manganese aluminum boride MAB phase(100) surface (Cmmm, #65), film 5.8 angstroms in thickness by GGA-PBE → mean nearest-neighbour distance 2.007 Å, distance between the top and bottom atomic planes of the slab 4.514 Å, shortest interatomic distance 1.760 Å
lanthanum nickel sulfide La₂NiS₄ (I4/mmm, #139) by GGA-PBE → length of lattice vector a 4.697 Å, unit-cell edge length c 14.72 Å, crystal density 4.751 g/cm^3, mean nearest-neighbour distance 2.626 Å, shortest interatomic distance 2.349 Å
GeHfO₈Si₂ (I4̄m2, #119) by GGA-PBEsol → enthalpy of formation -2.6 eV per atom
MoSi3C4 (P-43m) by GGA-PBEsol (remark: not the ground state) → spin polarization near the Fermi level 6.49 %
C₂HfN₂Zr₃ (Cm, #8), S_N (next to 1 Hf and 5 Zr), 25% S doping by GGA-PBEsol → average DOS within approximately ±0.4 eV of the Fermi level 0.302 states/eV per atom
LiRuGa4 (P4/mmm), neutral Ga vacancy, 24-atom cell by GGA-PBE → mean outward relaxation of the nearest neighbours around the defect -0.200 Å, greatest distance moved by any host atom 1.302 Å
gallium aluminum antimonide Ga₅AlSb₆ (P3m1, #156), V_Sb⁰ (site 5 of 6), supercell size: 36 atoms by r²SCAN → calculated energy separation between the highest filled and lowest empty states 0.000 eV
tin silicide SnSi (Imm2, #44) by GGA-PBE → crystal density 4.398 g/cm^3, mean nearest-neighbour distance 2.507 Å, length of lattice vector a 4.288 Å, lattice parameter b 14.00 Å, unit-cell edge length c 7.387 Å, mean separation ⟨d⟩ between silicon and its 4 closest neighbors 2.550 Å
LuInO3 (C2/m), (100) surface, 5.8 Å film by PBE+D4 → electron affinity (EA) 3.9 eV
HfCl4 (P2/c) by PBE+D3(BJ) (remark: doubtful) → hole eff. mass (directional harmonic avg.) 1.754 m_0
MgZn3S3Te (P3m1), neutral Mg vacancy, 32-atom cell by r²SCAN (remark: doubtful) → total spin magnetic moment of the cell 0.222 Bohr magnetons, maximum local spin moment 0.082 Bohr magnetons
cobalt copper silicide CoCuSi₂ (Pmc2₁, #26), (010) face, film 17.0 angstroms in thickness by PET-OMat-S (machine-learned potential) → surface energy per unit area 1.5 J/m²
O₆S₂Ti₃Zr (C2/m, #12) by r²SCAN0 → calculated E_gap 2.0 eV
CdTiPAs (R3m), neutral As-on-P antisite, under +1% of biaxial strain in the (0001) plane (on the ordered crystal's own axes), 32-atom cell, from the pure elements by PET-OMat-S (machine-learned potential) → defect formation energy 0.2 eV
MgS₄SeZn₄ (Cm, #8), V_Zn⁰ (site 1 of 4), supercell size: 30 atoms by LDA → calculated largest eigenvalue gap in the neighborhood of the Fermi level 1.737 eV, calculated energy separation between the highest filled and lowest empty states 0.000 eV
GePb₃Sn₂(010) surface (Imm2, #44), film 13.9 angstroms in thickness by GGA-PBEsol (remark: doubtful) → average DOS within approximately ±0.2 eV of the Fermi level 0.280 states/eV per atom
Si2CGe (P3m1), (11-20) surface, 6.9 Å film by LDA → ionisation energy 4.5 eV
WMoS3Se, sheet by HSE06 (remark: doubtful) → electron affinity (EA) 4.1 eV
CoGeRuSi (P2₁, #4) by SevenNet-l3i5 (machine-learned potential) → B0 150 GPa
CuP2 (P21/c), (110) surface, 3.5 Å film by r²SCAN → mean nearest-neighbour distance 2.226 Å, distance between the top and bottom atomic planes of the slab 3.253 Å, shortest interatomic distance 2.166 Å
nickel(II) telluride, (112̄0)-oriented film, thickness ≈ 8 Å, Se substituted for the outermost Te by GGA-PBEsol → mean nearest-neighbour distance 2.440 Å, distance between the outermost atomic planes 5.676 Å, distance from a substituted site to the nearest host atom in the film 2.358 Å
body-centered tetragonal indium by GGA-PBE → average DOS within approximately ±0.2 eV of the Fermi level 0.469 states/eV per atom, Fermi velocity averaged over the Fermi surface 14.42 10⁵ m/s
PbSiGeSn (Pmm2) by revTPSS (remark: doubtful: it includes the strain energy of another functional's geometry) → alloy formation enthalpy from the Pmm2 parent compounds Si₂GeSn and Pb₂GeSn 87.95 meV atom⁻¹
MgGeBr6 (R3), sheet, 2 layers by PBEsol+D3(BJ) (remark: doubtful) → ionisation energy 6.9 eV